{"compound": "In3Ti5", "space_group": "Cmmm", "system": "neutral In monovacancy (next to 4 In and 8 Ti), 32-atom supercell", "method": "HSE12s", "density of states within about 0.4 eV of the Fermi level [states/eV per atom]": 0.793}
{"compound": "BiPd4Pt4", "space_group": "I4/mmm", "system": "neutral H interstitial, 27-atom supercell", "method": "mTASK", "density of states within about 0.4 eV of the Fermi level [states/eV per atom]": 0.834}
{"compound": "Ba7Ca", "space_group": "Fm-3m", "method": "HSE06 hybrid DFT", "density of states within about 0.4 eV of the Fermi level [states/eV per atom]": 1.415}
{"compound": "HfPd2Te6", "space_group": "P-3m1", "system": "Sn substituting for Pd, 1 in 8", "method": "TM", "density of states within about 0.4 eV of the Fermi level [states/eV per atom]": 0.436}
{"compound": "NiPt2Co5", "space_group": "R3m", "method": "AM05", "density of states within about 0.4 eV of the Fermi level [states/eV per atom]": 1.218, "spin polarisation near the Fermi level [%]": -62.47, "largest spin moment on one atom [μB]": 1.817}
{"compound": "AlFeRu2", "space_group": "R-3m", "system": "substitutional Mn on the Ru site, 1/16 substitution", "method": "r2SCAN meta-GGA", "density of states within about 0.4 eV of the Fermi level [states/eV per atom]": 0.550, "spin polarisation near the Fermi level [%]": -6.33, "net spin moment of the cell [μB]": 2.61, "largest spin moment on one atom [μB]": 3.383}
{"compound": "CoSr2O2Cl2", "space_group": "I4/mmm", "system": "substitutional Al on the Co site, 1/5 substitution", "method": "BEEF-vdW", "density of states within about 0.4 eV of the Fermi level [states/eV per atom]": 0.243, "spin polarisation near the Fermi level [%]": -70.56, "net spin moment of the cell [μB]": 9.211, "largest spin moment on one atom [μB]": 2.085}
{"compound": "Sn5Ni5Zr4Sc", "space_group": "R3m", "system": "neutral Zr monovacancy (site 4 of 4), 45-atom supercell", "method": "r2SCAN+rVV10", "density of states within about 0.4 eV of the Fermi level [states/eV per atom]": 0.548}
{"compound": "AlY3C3", "space_group": "Pmma", "system": "substitutional Ga on the Al site, 1/4 substitution", "method": "r2SCAN+SOC", "density of states within about 0.4 eV of the Fermi level [states/eV per atom]": 0.288}
{"compound": "PtLa4SeS2", "space_group": "P2/m", "system": "substitutional Br on the S site (site 1 of 2), 1/8 substitution", "method": "r2SCAN+SOC", "density of states within about 0.4 eV of the Fermi level [states/eV per atom]": 0.634}
{"compound": "AgPt8", "space_group": "I4/mmm", "system": "neutral B interstitial, 27-atom supercell", "method": "r2SCAN+D3(BJ)", "density of states within about 0.4 eV of the Fermi level [states/eV per atom]": 0.985}
{"compound": "β-Nb2C", "space_group": "P-31m", "method": "HSE06 hybrid DFT", "density of states within about 0.4 eV of the Fermi level [states/eV per atom]": 0.328}
{"compound": "NiIrScY", "space_group": "F-43m", "system": "neutral Ni-on-Ir antisite, 32-atom supercell", "method": "HSE06 hybrid DFT", "density of states within about 0.4 eV of the Fermi level [states/eV per atom]": 0.464}
{"compound": "AlBaAsPO8", "space_group": "P3m1", "method": "TASK", "density of states within about 0.4 eV of the Fermi level [states/eV per atom]": 0.532}
{"compound": "Ta5B2Ge", "space_group": "Fmmm", "method": "DFT (PBEsol)", "density of states within about 0.4 eV of the Fermi level [states/eV per atom]": 0.339}
{"compound": "Nb3B2", "space_group": "P4/mbm", "system": "substitutional Zn on the Nb site (12-fold site), 1/18 substitution", "method": "HSE06 hybrid DFT", "density of states within about 0.4 eV of the Fermi level [states/eV per atom]": 0.251}